Simulation summary

In3AlPSb3 (space group P3m1) / r2SCAN meta-GGA / mass density 5.097 g/cm³ / avg. NN distance rNN 2.694 Å / cell length a 4.432 Å / lattice constant c 14.70 Å / mean bond length between the Sb site and its 4 nearest neighbours 2.774 Å
Ta-Ir-Ru-Al compound TaIrRuAl (space group #160) / GGA-PBEsol / mass density 14.19 g/cm³ / avg. NN distance rNN 2.670 Å / cell length a 4.361 Å / lattice constant c 10.68 Å / mean bond length between the Ru site and its 8 nearest neighbours 2.671 Å
Na4H4TeS3 (space group #1) / GGA-PBEsol / mass density 2.507 g/cm³ / avg. NN distance rNN 1.845 Å / cell length a 4.992 Å / b 6.662 Å / lattice constant c 6.945 Å / average distance from the Na site to the atoms in its nearest-neighbour shell 2.603 Å
Ru-Ni-Al compound Ru2NiAl3 (space group #123) / r2SCAN meta-GGA / mass density 7.378 g/cm³ / avg. NN distance rNN 2.542 Å / cell length a 2.975 Å / lattice constant c 8.689 Å / mean bond length between the Ru site and its 14 nearest neighbours 2.732 Å
SnCd4Se5 (space group I-4) / HSE06 hybrid DFT / mass density 5.207 g/cm³ / avg. NN distance rNN 2.691 Å / cell length a 9.883 Å / lattice constant c 6.290 Å / mean bond length between the Sn site and its 4 nearest neighbours 2.897 Å
gold tin lead antimonide (Au4SnPbSb4) (space group #12) / GGA-PBEsol / mass density 11.09 g/cm³ / avg. NN distance rNN 2.808 Å / cell length a 16.22 Å / b 4.160 Å / lattice constant c 7.186 Å / ∠(a, c) of the conventional cell 98.55 deg
cesium calcium indium chloride (CsCa2InCl6) (space group #146) / r2SCAN meta-GGA / mass density 2.885 g/cm³ / avg. NN distance rNN 2.832 Å / cell length a 7.605 Å / lattice constant c 18.64 Å / mean bond length between the Cs site and its 6 nearest neighbours 3.656 Å
chromium tungsten silicide (CrW3Si8) (space group #21) / r2SCAN meta-GGA / mass density 8.841 g/cm³ / avg. NN distance rNN 2.532 Å / cell length a 7.843 Å / b 8.790 Å / lattice constant c 4.512 Å / average nearest-neighbor distance around Cr (CN = 10) 2.557 Å